DFT results

Q: What does SevenNet-l3i5 (machine-learned potential) give for HfTaO$_4$(101) surface [P4/mmm] (5.8 Å film)?
A: The surface energy is 0.80 J/m².

Q: What does DFT (PBEsol) give for BiSbTe(11$\bar{2}$0) surface [P3m1] (4.4 Å film)?
A: The surface energy is 0.34 J/m².

Q: What does RPBE+U give for HfMoFe$_2$Sb$_2$(11$\bar{2}$0) surface [R3m] (4.2 Å film) (remark: doubtful: it includes the strain energy of another functional's geometry)?
A: The surface energy is 1.53 J/m².

Task: estimate the PW91 result for the (010) surface of PdSe2 [Pa-3] (12.5 Å film) (remark: doubtful: it includes the strain energy of another functional's geometry).
Answer: surface energy 0.22 J/m²

Task: estimate the DFT (PBEsol) result for NbRu$_2$Ti(110) surface [Fm$\bar{3}$m] (6.6 Å film).
Answer: surface energy 2.46 J/m²

Task: estimate the DFT (PBEsol) result for Ru$_4$Co$_3$(11$\bar{2}$0) surface [R$\bar{3}$m] (3.9 Å film).
Answer: surface energy 3.04 J/m²

Task: estimate the PET-OMAD-S (machine-learned potential) result for YLuAsBi(11$\bar{2}$0) surface [R3m] (6.3 Å film).
Answer: surface energy 1.08 J/m²

Q: What does DFT (LDA) give for the (0001) surface of hcp Ag [P63/mmc] (7.0 Å film) (remark: doubtful: it includes the strain energy of another functional's geometry)?
A: The surface energy is 1.20 J/m².
Measurements on Ag (Fm-3m) find a mean surface energy of 1.14 J/m².

Q: What does rigid-ion Morse (force field) give for tetragonal rutile tin(IV) oxide(001) surface (6.5 Å film)?
A: The surface energy is 2.42 J/m².

Task: estimate the MACE-MPA-0 (machine-learned potential) result for ordered Hf$_{0.8}$Zr$_{0.2}$N(010) surface [Immm] (9.1 Å film).
Answer: surface energy 1.37 J/m²

Q: What does DFT (PBE) give for ordered GaAs$_{0.5}$Sb$_{0.5}$(010) surface [Pmc2$_1$] (7.3 Å film)?
A: The surface energy is 0.38 J/m².

Q: What does DFT (LDA) give for BaNi$_2$P$_2$(101) surface [I4/mmm] (11.3 Å film) (remark: doubtful: it includes the strain energy of another functional's geometry)?
A: The surface energy is 1.03 J/m².

Task: estimate the DFT (PBEsol) result for the (100) surface of Au4O3S3 [C2] (17.1 Å film) (remark: doubtful: it includes the strain energy of another functional's geometry).
Answer: surface energy 1.12 J/m²

Task: estimate the SCAN result for hexagonal lithium zinc antimonide(10$\bar{1}$0) surface [P6$_3$mc] (11.6 Å film) (remark: doubtful: it includes the strain energy of another functional's geometry).
Answer: surface energy 0.86 J/m²

Task: estimate the MACE-MPA-0 (machine-learned potential) result for the (111) surface of L12 TaIr3 [Pm-3m] (6.8 Å film).
Answer: surface energy 2.68 J/m²

Q: What does PET-OMat-S (machine-learned potential) give for HfTi$_2$(110) surface [C2/m] (5.7 Å film)?
A: The surface energy is 1.83 J/m².